DFT-PBEsol gives the (11-20) facet of hexagonal HfWN2 in No. 187 (7.3 Å film) an average DOS within approximately ±0.2 eV of the Fermi level of 0.547 states/eV per atom.

DFT (LDA) gives the (11-20) facet of trigonal CrMoCN in No. 156 (4.2 Å film) (remark: doubtful) an average DOS within approximately ±0.2 eV of the Fermi level of 0.617 states/eV per atom.